When CsCN5 in P2_1/c is calculated with r²SCAN, the average electron effective mass is 26.00 m_0.

When C14H18N4O4 in P2_1/c is calculated with r2SCAN+SOC, the VB spin splitting is 0.00 meV, the spin-splitting coefficient α_VB is 0.00 eV Å, the conduction-electron spin splitting is 0.00 meV and the coefficient α of the linear-in-k spin splitting in the conduction band is 0.00 eV Å.

When Mg9Fe3Al8Si12O48 in P1 is calculated with r2SCAN+U, the Bader partial charge averaged over Mg sites is 1.79 e, the Bader partial charge averaged over Fe sites is 1.52 e, the Bader partial charge averaged over Al sites is 2.61 e, the Bader partial charge averaged over Si sites is 3.31 e and the Bader partial charge averaged over O sites is -1.69 e.

When RbK2CdBr5 in I4/mcm is calculated with r2SCAN+rVV10, the conduction-band density-of-states effective mass is 0.46 m_0, the conduction-band effective DOS at 300 K is 7.8e+18 cm^-3, the energy separation to the next conduction band is 1.04 eV, the effective mass of holes is 3.8 m_0, the effective hole mass for density of states calculations is 3.0 m_0 and the effective density of states in the valence band at 300 K is 1.3e+20 cm^-3.

We ran r²SCAN on La2IrAgGa in P2_1/m and found that its Ag 4d PDOS per atom integrated over occupied states is 9.7, its Ag 4d-band center vs. E_F (occupied states) is -5.17 eV, its Ga 4s PDOS per atom integrated over occupied states is 1.3, its Ga 4s-band center vs. E_F (occupied states) is -6.41 eV, its Ga 4p PDOS per atom integrated over occupied states is 2.2 and its Ga 4p-band center vs. E_F (occupied states) is -2.54 eV.

When Ag3ZnGa in C2/m is calculated with r²SCAN, the imaginary part of the interband dielectric function at 3 eV is 7.6 and the imaginary part of the interband dielectric function at 5 eV is 3.7.

We ran r²SCAN on CaIr4Zn8 in I4/mmm and found that its imaginary part of the interband dielectric function at 0.5 eV is 49, its imaginary part of the interband dielectric function at 0.75 eV is 26, its imaginary part of the interband dielectric function at 1 eV is 16, its imaginary part of the interband dielectric function at 1.25 eV is 13, its imaginary part of the interband dielectric function at 1.5 eV is 9.1 and its imaginary part of the interband dielectric function at 2 eV is 7.3.

We ran r²SCAN on Cu2CdSnSe3S in Cm and found that its incompressibility is 63 GPa.

When La2Pt6GaB in I4mm is calculated with r²SCAN, the spectral reflectance R(λ) at 450 nm is 53 %, the spectral reflectance R(λ) at 550 nm is 54 %, the spectral reflectance R(λ) at 633 nm is 60 % and the spectral reflectance R(λ) at 650 nm is 63 %.

We ran r²SCAN on K2PaWO6 in Fm-3m and found that its N_6d(E_F) of Pa in states/(eV·Pa atom) is 0.25, its N_5f(E_F) of Pa in states/(eV·Pa atom) is 1.32, its N_5d(E_F) of W in states/(eV·W atom) is 2.07 and its N_2p(E_F) of O in states/(eV·O atom) is 0.087.

When Hf3Rh2PdGaAl2 in Amm2 is calculated with r²SCAN, the DOS at E_F with SOC is 0.44 per eV per atom.

When Yb2LuBiO6 in P2_1/c is calculated with r²SCAN, the electric field gradient V_zz at Lu is -19.1 ×10²¹ V/m², the η of the EFG at Lu is 0.56, the modulus of the lutetium nuclear quadrupole coupling e²Qq/h is 1608 MHz, the highest pure quadrupole resonance frequency of lutetium is 333 MHz, the electric field gradient V_zz at Bi is 24.3 ×10²¹ V/m² and the η of the EFG at Bi is 0.52.